Simulation summary

* trigonal Hf$_2$SnS$_5$Se [P3m1]: rev-vdW-DF2 hole effective mass m$_h$* harmonically averaged over directions 0.306 m_0
* C3H9Br2IO [C2/c]: PBEsol (remark: doubtful) hole effective mass m$_h$* harmonically averaged over directions 2.394 m_0
* monoclinic SnGeSSe [Pm], +0.75% shear strain between [100] and [001]: r²SCAN+rVV10 hole effective mass m$_h$* harmonically averaged over directions 0.788 m_0, ΔE vs. the undeformed cell 0.111 meV per atom, shear stress 0.170 GPa
* Cs3Au2I [P4/mmm]: LDA hole effective mass m$_h$* harmonically averaged over directions 0.255 m_0, VRH shear modulus G 11.12 GPa, aggregate Young's modulus Y (VRH) 28.28 GPa, elastic modulus C$_{11}$ 29.91 GPa, elastic modulus C$_{12}$ 13.51 GPa
* cubic Cs$_3$VTe$_4$ [I-43m]: r²SCAN hole effective mass m$_h$* harmonically averaged over directions 1.087 m_0, elastic modulus C$_{11}$ 25.17 GPa, elastic modulus C$_{12}$ 3.49 GPa, elastic modulus C$_{44}$ -3.45 GPa
* Cd5Hg3S8 [P3m1]: r²SCAN hole effective mass m$_h$* harmonically averaged over directions 0.302 m_0
* scheelite-type calcium molybdate, -0.8% biaxial strain in the (100) plane: BEEF-vdW hole effective mass m$_h$* harmonically averaged over directions 2.372 m_0, ΔE vs. the undeformed cell 0.883 meV per atom, mean in-plane stress (negative in compression) -1.015 GPa
* trigonal KCaSbCl$_6$ [P312]: MS2 (remark: doubtful) hole effective mass m$_h$* harmonically averaged over directions 6.688 m_0
* hexagonal ScGaO$_3$ [P6$_3$/mmc]: WC hole effective mass m$_h$* harmonically averaged over directions 0.616 m_0
* cubic Ag$_3$SO$_4$F [P-43m], -3.6% biaxial strain in the (001) plane, other dimensions held: PBEsol hole effective mass m$_h$* harmonically averaged over directions 1.263 m_0, ΔE vs. the undeformed cell 21.17 meV per atom, mean in-plane stress (negative in compression) -7.174 GPa
* trigonal Sr$_2$MgS$_3$ [P-3m1]: LDA hole effective mass m$_h$* harmonically averaged over directions 0.472 m_0
* trigonal UAs$_2$O$_6$ [P-3m1]: r²SCAN hole effective mass m$_h$* harmonically averaged over directions 1.788 m_0